Computed values

An O atom (bonded to 1 In, 1 Ga and 1 Zn; 1.67 Å from the defect) at interstitial H (charge +1; as a hydroxyl; nearest metals Ga at 2.2 Å, Ga at 2.4 Å, Zn at 2.5 Å, In at 3.0 Å and In at 3.0 Å) in amorphous In-Ga-Zn oxide (In:Ga:Zn = 3:2:1) was studied in r2SCAN (remark: such values missed their lab check; a learned potential made the glass), where its C_Q (e²qQ/h) of ¹⁷O equals -3.60 MHz and its EFG asymmetry parameter η equals 0.66.
An O atom (bonded to 1 Ga and 2 Zn; 3.88 Å from the defect) at interstitial H (charge +1; as a hydroxyl; nearest metals Zn at 2.5 Å, Ga at 2.5 Å, Ga at 2.5 Å, Ga at 2.6 Å and Zn at 2.8 Å) in amorphous Ga-Zn oxide (Ga:Zn = 1:1) was studied in r2SCAN (remark: such values missed their lab check; a learned potential made the glass; includes a lasting rearrangement of the glass), where its C_Q (e²qQ/h) of ¹⁷O equals 5.31 MHz and its EFG asymmetry parameter η equals 0.52.
Within HSE06 on r2SCAN geometries, an O atom (neighbours Zn at 1.88 Å (which has 3 O), In at 2.18 Å (5 O), In at 2.29 Å (6 O), In at 2.36 Å (6 O); 2.85 Å from the defect) at an O vacancy (charge +2; the missing O was bonded to 2 In and 1 Zn; nearest metals In at 2.4 Å, Zn at 2.5 Å, In at 2.6 Å, In at 3.3 Å and In at 3.6 Å) in a-InGaZnO (In:Ga:Zn = 10:1:1) (remark: such values missed their lab check; a learned potential made the glass; the structure isn't a minimum in HSE06; includes a lasting rearrangement of the glass; the sign means little, as η is near 1) is found to have a C_Q (e²qQ/h) of ¹⁷O of -1.56 MHz and an EFG asymmetry parameter η of 0.86.
An O atom (bonded to 3 In and 1 Ga; 3.10 Å from the defect) at an O vacancy holding two H (charge 0; as two H on metals; the missing O was bonded to 1 In, 1 Ga and 2 Zn; nearest metals Zn at 1.9 Å, Zn at 2.0 Å, In at 2.2 Å, Ga at 2.3 Å and Ga at 3.6 Å) in a-InGaZnO (In:Ga:Zn = 1:4:1) was studied in HSE06 on r2SCAN geometries (remark: such values missed their lab check; a learned potential made the glass; includes a lasting rearrangement of the glass), where its C_Q (e²qQ/h) of ¹⁷O equals 2.06 MHz.
Within LAK on r2SCAN geometries, an O atom (bonded to 3 In and 1 Ga; 3.40 Å from the defect) at interstitial H (charge +1; as a hydroxyl; nearest metals In at 2.5 Å, In at 2.7 Å, In at 2.9 Å, In at 3.2 Å and In at 3.3 Å) in amorphous In-Ga oxide (In:Ga = 3:1) (remark: such values missed their lab check; a learned potential made the glass) is found to have a C_Q (e²qQ/h) of ¹⁷O of 3.17 MHz.
An O atom (bonded to 3 Ga at 1.87 to 1.94 Å) in amorphous gallium zinc oxide with an atomic Ga:Zn ratio of 5:1 (non-defective cell, melt-quench realization 6) was studied in r2SCAN with semicore states (remark: such values missed their lab check; a learned potential made the glass), where its C_Q (e²qQ/h) of ¹⁷O equals 6.03 MHz.
Within LAK on r2SCAN geometries, an O atom (bonded to 1 In and 2 Ga at 1.85 to 2.13 Å) in amorphous In-Ga-Zn oxide (In:Ga:Zn = 1:2:1) (defect-free, quenched sample 7) (remark: such values missed their lab check; a learned potential made the glass) is found to have a C_Q (e²qQ/h) of ¹⁷O of 4.23 MHz.
Within HSE06 on r2SCAN geometries, an O atom (bonded to 2 In and 1 Ga; 3.73 Å from the defect) at an O vacancy holding one H (charge -1; as H on metal; the missing O was bonded to 3 In and 1 Ga; nearest metals Ga at 1.8 Å, In at 2.2 Å, In at 2.4 Å, In at 2.7 Å and Ga at 2.8 Å) in amorphous In-Ga oxide (In:Ga = 1:2) (remark: such values missed their lab check; a learned potential made the glass; metals trap two of the electrons, and in HSE06 such forms are almost never as stable as charge +1; includes a lasting rearrangement of the glass) is found to have a C_Q (e²qQ/h) of ¹⁷O of 6.48 MHz.
Within LAK on r2SCAN geometries, an O atom (bonded to 2 In and 1 Ga; 2.82 Å from the defect) at an O vacancy holding one H (charge -1; as H on metal; the missing O was bonded to 2 In and 2 Zn; nearest metals Zn at 1.9 Å, In at 2.2 Å, In at 2.3 Å, Zn at 2.3 Å and Zn at 3.0 Å) in a-InGaZnO (In:Ga:Zn = 3:1:1) (remark: such values missed their lab check; a learned potential made the glass; it may ionize in a larger cell; metals trap two of the electrons, and in HSE06 such forms are almost never as stable as charge +1) is found to have a C_Q (e²qQ/h) of ¹⁷O of 2.50 MHz.
Within r2SCAN, an O atom (bonded to 2 In and 1 Ga; 2.55 Å from the defect) at an O vacancy holding one H (charge -1; as H on metal; the missing O was bonded to 1 In and 2 Ga; nearest metals Ga at 1.8 Å, Ga at 2.0 Å, In at 2.4 Å, Ga at 2.8 Å and In at 3.1 Å) in amorphous indium gallium oxide with an atomic In:Ga ratio of 2:1 (remark: such values missed their lab check; a learned potential made the glass; it may ionize in a larger cell; metals trap two of the electrons, and in HSE06 such forms are almost never as stable as charge +1) is found to have a C_Q (e²qQ/h) of ¹⁷O of 4.39 MHz and an EFG asymmetry parameter η of 0.53.
Within LAK on r2SCAN geometries, an O atom (bonded to 1 In and 2 Ga at 1.85 to 2.25 Å) in amorphous indium gallium oxide with an atomic In:Ga ratio of 1:5 (non-defective cell, melt-quench realization 4) (remark: such values missed their lab check; a learned potential made the glass) is found to have a C_Q (e²qQ/h) of ¹⁷O of 3.51 MHz.
An O atom (bonded to 1 In and 3 Zn; 3.52 Å from the defect) at an O vacancy (charge 0; the missing O was bonded to 2 In and 2 Zn; nearest metals Zn at 1.5 Å, Zn at 1.6 Å, In at 2.3 Å, In at 2.6 Å and Zn at 2.9 Å) in amorphous indium zinc oxide with an atomic In:Zn ratio of 1:2 was studied in HSE06 on r2SCAN geometries (remark: such values missed their lab check; a learned potential made the glass), where its C_Q (e²qQ/h) of ¹⁷O equals 3.68 MHz.
Within r2SCAN, an O atom (bonded to 2 Ga and 1 Zn; 3.35 Å from the defect) at an O vacancy (charge +2; the missing O was bonded to 2 Ga and 1 Zn; nearest metals Zn at 1.9 Å, Ga at 2.5 Å, Ga at 2.8 Å, Ga at 2.8 Å and Ga at 3.2 Å) in amorphous gallium zinc oxide with an atomic Ga:Zn ratio of 2:1 (remark: such values missed their lab check; a learned potential made the glass) is found to have a C_Q (e²qQ/h) of ¹⁷O of 4.94 MHz and an EFG asymmetry parameter η of 0.84.
Within HSE06 on r2SCAN geometries, an O atom (bonded to 1 In, 1 Ga and 1 Zn; to 2 In, 1 Ga and 1 Zn without the defect; 2.81 Å from the defect) at an O vacancy holding two H (charge 0; as two H on metals; the missing O was bonded to 1 In and 2 Ga; nearest metals Ga at 2.0 Å, In at 2.1 Å, Ga at 2.5 Å, In at 3.0 Å and Ga at 3.4 Å) in a-InGaZnO (In:Ga:Zn = 2:3:1) (remark: such values missed their lab check; a learned potential made the glass) is found to have a C_Q (e²qQ/h) of ¹⁷O of -3.47 MHz.
An O atom (bonded to 4 In; 3.20 Å from the defect) at an O vacancy holding one H (charge +1; as H on metal; the missing O was bonded to 4 In; nearest metals In at 2.0 Å, In at 2.1 Å, In at 2.2 Å, In at 2.9 Å and In at 3.5 Å) in amorphous form of In<sub>2</sub>O<sub>3</sub> was studied in r2SCAN (remark: such values missed their lab check; a learned potential made the glass), where its C_Q (e²qQ/h) of ¹⁷O equals 2.90 MHz and its EFG asymmetry parameter η equals 0.33.
Within HSE06 on r2SCAN geometries, an O atom (bonded to 2 In and 2 Zn; 2.73 Å from the defect) at interstitial H (charge +1; as a hydroxyl; nearest metals In at 2.6 Å, In at 2.7 Å, In at 2.8 Å, In at 2.9 Å and In at 3.0 Å) in amorphous In-Zn oxide (In:Zn = 2:1) (remark: such values missed their lab check; a learned potential made the glass) is found to have a C_Q (e²qQ/h) of ¹⁷O of -2.27 MHz.
Within HSE06 on r2SCAN geometries, an O atom (bonded to 2 In and 2 Zn; 2.66 Å from the defect) at an O vacancy holding two H (charge 0; as two H on metals; the missing O was bonded to 3 In and 1 Zn; nearest metals Zn at 2.3 Å, In at 2.3 Å, In at 2.4 Å, In at 2.5 Å and In at 3.0 Å) in amorphous In-Ga-Zn oxide (In:Ga:Zn = 1:3:6) (remark: such values missed their lab check; a learned potential made the glass) is found to have a C_Q (e²qQ/h) of ¹⁷O of 3.33 MHz.
An O atom (bonded to 2 In and 2 Zn; 3.70 Å from the defect) at interstitial H (charge +1; as a hydroxyl; nearest metals Ga at 2.4 Å, Zn at 2.6 Å, In at 2.7 Å, Ga at 3.2 Å and Zn at 3.3 Å) in InGaZnO<sub>4</sub> (amorphous, low density, 4.75 g/cm³) was studied in HSE06 on r2SCAN geometries (remark: such values missed their lab check; a learned potential made the glass; includes a lasting rearrangement of the glass), where its C_Q (e²qQ/h) of ¹⁷O equals 2.26 MHz.
Within r2SCAN, an O atom (bonded to 1 Ga and 2 Zn; 3.61 Å from the defect) at an O vacancy (charge 0; the missing O was bonded to 1 Ga and 3 Zn; nearest metals Ga at 1.4 Å, Zn at 1.7 Å, Zn at 2.0 Å, Zn at 2.3 Å and Zn at 3.4 Å) in amorphous gallium zinc oxide with an atomic Ga:Zn ratio of 1:5 (remark: such values missed their lab check; a learned potential made the glass) is found to have a C_Q (e²qQ/h) of ¹⁷O of 5.04 MHz and an EFG asymmetry parameter η of 0.62.
An O atom (bonded to 2 In, 1 Ga and 1 Zn at 1.86 to 2.19 Å) in amorphous In-Ga-Zn oxide (In:Ga:Zn = 4:1:1) (defect-free, quenched sample 7) was studied in r2SCAN with semicore states (remark: such values missed their lab check; a learned potential made the glass), where its C_Q (e²qQ/h) of ¹⁷O equals 2.81 MHz.